{"compound": "the gas-phase ligand exchange TiHI3 + SiH4 → TiH2I2 + SiH3I", "method": "PW6B95-D3(BJ)//ωB97X-D3(BJ)", "remark": "not checked against measurements", "enthalpy of reaction at 298 K [kJ/mol]": 119.5}
{"compound": "the gas-phase ligand exchange WBr5 + SiH(CH3)3 → WHBr4 + SiBr(CH3)3", "method": "PBE0-D3(BJ)//ωB97X-D3(BJ)", "remark": "not checked against measurements; strong spin-orbit coupling is left out", "enthalpy of reaction at 298 K [kJ/mol]": -34.5}
{"compound": "BBr3 + HN(CH3)2 → BBr2N(CH3)2 + HBr (gas-phase protonolysis)", "method": "r²SCAN-D4//ωB97X-D3(BJ)", "enthalpy of reaction at 298 K [kJ/mol]": -76.9}
{"compound": "the gas-phase protolysis Sn(CH3)3(NH2) + NH3 → Sn(CH3)2(NH2)2 + CH4", "method": "r²SCAN-D4//ωB97X-D3(BJ)", "enthalpy of reaction at 298 K [kJ/mol]": -28.1}
{"compound": "insertion channel of the gas-phase GeH2 + SiCl4 reaction leading to GeH2ClSiCl3", "method": "CCSD(T)//ωB97X-D3(BJ)", "enthalpy of reaction at 298 K [kJ/mol]": -152.0}
{"compound": "GeCl4 + CH3SH → GeCl3SCH3 + HCl (gas-phase protonolysis)", "method": "ωB97M-V//ωB97X-D3(BJ)", "enthalpy of reaction at 298 K [kJ/mol]": 7.3, "reaction Gibbs free energy (T = 100 °C, p = 1 bar) [kJ/mol]": 9.0, "reaction Gibbs free energy (T = 200 °C, p = 1 bar) [kJ/mol]": 9.8, "reaction Gibbs free energy (T = 300 °C, p = 1 bar) [kJ/mol]": 10.5, "reaction Gibbs free energy (T = 400 °C, p = 1 bar) [kJ/mol]": 11.2}
{"compound": "HfI4 + H2O2 → Hf(OOH)I3 + HI (gas-phase protonolysis)", "method": "CCSD(T)//ωB97X-D3(BJ)", "remark": "the same calculation in ωB97M-V missed its lab check on transition metals' reaction enthalpies", "enthalpy of reaction at 298 K [kJ/mol]": -16.3}
{"compound": "the gas-phase protolysis NiCl2 + CH3CH2OH → Ni(CH3CH2O)Cl + HCl", "method": "CCSD(T)//ωB97X-D3(BJ)", "remark": "the same calculation in ωB97M-V missed its lab check on transition metals' reaction enthalpies; a large T1 diagnostic", "enthalpy of reaction at 298 K [kJ/mol]": 49.3}
{"compound": "the gas-phase reaction Hf(CH3)2Cp2 + SiH3OSiOSiH3 → Hf(Si(CH3)(OSiH3)2)(CH3)Cp2", "system": "second reactant: a molecular model of a twofold Si, which is a silylene; surface modeled: silica", "method": "r²SCAN-D4//ωB97X-D3(BJ)", "remark": "not checked against measurements", "enthalpy of reaction at 298 K [kJ/mol]": -177.8}
{"compound": "insertion channel of the gas-phase SiHCl + SiCl(CH3)3 reaction leading to CH3Si(CH3)2SiHCl2", "method": "r²SCAN-D4//ωB97X-D3(BJ)", "enthalpy of reaction at 298 K [kJ/mol]": -190.0}
{"compound": "bimolecular gas-phase exchange Ta(CH3)4Cl + Al(CH3)3 → Ta(CH3)5 + Al(CH3)2Cl", "method": "PBE0-D3(BJ)//ωB97X-D3(BJ)", "remark": "not checked against measurements", "enthalpy of reaction at 298 K [kJ/mol]": 14.4}
{"compound": "SiH2I2 + CH3SH → SiH2ISCH3 + HI (gas-phase protonolysis)", "method": "PW6B95-D3(BJ)//ωB97X-D3(BJ)", "enthalpy of reaction at 298 K [kJ/mol]": 14.8}
{"compound": "the gas-phase ligand exchange WH3Cl2 + AlH3 → WH4Cl + AlH2Cl", "method": "r²SCAN-D4//ωB97X-D3(BJ)", "remark": "not checked against measurements; strong spin-orbit coupling is left out", "enthalpy of reaction at 298 K [kJ/mol]": -10.7}
{"compound": "gas-phase abstraction Nb((CH3)3CN)(N(CH3)2)3 + CH3 → Nb((CH3)3CN)(CH3NCH2)(N(CH3)2)2 + CH4", "method": "r²SCAN-D4//ωB97X-D3(BJ)", "remark": "the same calculation in ωB97M-V missed its lab check on transition metals' reaction enthalpies", "enthalpy of reaction at 298 K [kJ/mol]": -67.5}
{"compound": "the gas-phase protolysis GeH4 + CH3C(O)OH → GeH3OC(CH3)(O) + H2", "method": "r²SCAN-D4//ωB97X-D3(BJ)", "enthalpy of reaction at 298 K [kJ/mol]": -26.4}
{"compound": "gas-phase ligand exchange NbH3Cp2 + Zn(C2H5)2 → NbH2(C2H5)Cp2 + ZnH(C2H5)", "method": "ωB97M-V//ωB97X-D3(BJ)", "remark": "not checked against measurements", "enthalpy of reaction at 298 K [kJ/mol]": 45.5, "reaction Gibbs free energy (T = 100 °C, p = 1 bar) [kJ/mol]": 52.2, "reaction Gibbs free energy (T = 200 °C, p = 1 bar) [kJ/mol]": 53.2, "reaction Gibbs free energy (T = 300 °C, p = 1 bar) [kJ/mol]": 54.0, "reaction Gibbs free energy (T = 400 °C, p = 1 bar) [kJ/mol]": 54.7}
{"compound": "the gas-phase protolysis Sc(Me-amd)Cp2 + N2H4 → Sc(Me-amd)(NH2NH)Cp + CpH", "system": "Me-amd: N,N'-dimethylacetamidinate", "method": "r²SCAN-D4//ωB97X-D3(BJ)", "remark": "the same calculation in ωB97M-V missed its lab check on transition metals' reaction enthalpies", "enthalpy of reaction at 298 K [kJ/mol]": 58.6}
{"compound": "bimolecular gas-phase exchange SnCl2 + AlH(CH3)2 → SnHCl + Al(CH3)2Cl", "method": "r²SCAN-D4//ωB97X-D3(BJ)", "remark": "not checked against measurements", "enthalpy of reaction at 298 K [kJ/mol]": -21.8}
{"compound": "Hf(OH)2Cl2 + H2O → Hf(OH)3Cl + HCl (gas-phase protonolysis)", "method": "PW6B95-D3(BJ)//ωB97X-D3(BJ)", "remark": "the same calculation in ωB97M-V missed its lab check on transition metals' reaction enthalpies", "enthalpy of reaction at 298 K [kJ/mol]": 31.3}
{"compound": "bimolecular gas-phase exchange Zr(C2H5)F3 + Zn(C2H5)2 → Zr(C2H5)2F2 + Zn(C2H5)F", "method": "CCSD(T)//ωB97X-D3(BJ)", "remark": "not checked against measurements", "enthalpy of reaction at 298 K [kJ/mol]": 119.5}
{"compound": "the gas-phase ligand exchange GaF3 + BBr3 → GaBrF2 + BBr2F", "method": "PW6B95-D3(BJ)//ωB97X-D3(BJ)", "remark": "not checked against measurements", "enthalpy of reaction at 298 K [kJ/mol]": -117.0}
{"compound": "bimolecular gas-phase exchange ZrHF3 + AlH3 → ZrH2F2 + AlH2F", "method": "ωB97M-V//ωB97X-D3(BJ)", "remark": "not checked against measurements", "enthalpy of reaction at 298 K [kJ/mol]": 42.8, "reaction Gibbs free energy (T = 100 °C, p = 1 bar) [kJ/mol]": 37.4, "reaction Gibbs free energy (T = 200 °C, p = 1 bar) [kJ/mol]": 35.9, "reaction Gibbs free energy (T = 300 °C, p = 1 bar) [kJ/mol]": 34.4, "reaction Gibbs free energy (T = 400 °C, p = 1 bar) [kJ/mol]": 32.9}
{"compound": "bimolecular gas-phase exchange MoI4 + SiCl4 → MoClI3 + SiCl3I", "method": "PW6B95-D3(BJ)//ωB97X-D3(BJ)", "remark": "not checked against measurements", "enthalpy of reaction at 298 K [kJ/mol]": 29.6}
{"compound": "gas-phase ligand exchange NbCp(CO)4 + AlH3 → NbH(CO)4 + AlH2Cp", "method": "ωB97M-V//ωB97X-D3(BJ)", "remark": "not checked against measurements", "enthalpy of reaction at 298 K [kJ/mol]": 234.3, "reaction Gibbs free energy (T = 100 °C, p = 1 bar) [kJ/mol]": 215.8, "reaction Gibbs free energy (T = 200 °C, p = 1 bar) [kJ/mol]": 210.4, "reaction Gibbs free energy (T = 300 °C, p = 1 bar) [kJ/mol]": 204.9, "reaction Gibbs free energy (T = 400 °C, p = 1 bar) [kJ/mol]": 199.4}